Calculated properties

r²SCAN gives Nb4Mn2In5 (P2/m) a n(Nb 4d) per atom summed over filled states of 4.4, a normalized first moment of the occupied Nb 4d projected density of states about EF of -2.32 eV, a n(Mn 3d) per atom summed over filled states of 5.8, a normalized first moment of the occupied Mn 3d projected density of states about EF of -2.19 eV, a n(In 5s) per atom summed over filled states of 1.0 and a normalized first moment of the occupied In 5s projected density of states about EF of -6.33 eV. r2SCAN+rVV10 shifted to the HSE06 gap gives NaAg2RhCl8 (P-1) a refractive index in the long-wavelength limit of 2.57, an electronic part of the relative permittivity (εel) of 6.62, an index of refraction at 589 nm of 1.91, a Δn(λ → ∞) of 0.670, a Δn at 589 nm of 0.219 and an optical absorption edge at 1 μm⁻¹ (direct transitions only) of 1.49 eV.